DFT results

According to evGW@r²SCAN, C$_2$H$_4$N$_2$S$_2$ (No. 14) (3 GPa) has a calculated smallest direct gap of 4.388 eV.

At the DFT-HSE06 level, HfPt$_2$Se$_3$Te$_3$ (No. 8) shows a calculated smallest direct gap of 0.839 eV.

At the DFT-HSE06 level, Ca$_2$Ag$_8$BiSb (No. 115) shows a volume of 21.6 Å³/atom.

At the r²SCAN+D3(BJ) level, C8H4N2S2 (P21/c) (at 6 GPa) shows a longest distance from H to its first shell of neighbours of 1.078 Å and a change in volume of -18.83 %.

According to DFT-r2SCAN, Y8CoAg2 (C2/m) has a lattice constant a of 17.44 Å, a lattice constant b of 5.246 Å, a lattice constant c of 6.780 Å, a density of 5.547 g/cm³, a mean distance to the nearest neighbour of 2.860 Å and a β of the conventional cell of 107.9 °.

At the LAK level, Cu4AuIn (C2/m) shows a density of states within about 0.2 eV of the Fermi level of 0.284 states/eV per atom.

At the DFT-PBEsol level, rock-salt lutetium bismuthide shows an energy of formation of -0.76 eV/atom.

According to DFT-PBEsol, Mg3Y4Co2 (P2/m) (-1.5% uniaxial strain along [100]) has a calculated band gap of 0.00 eV.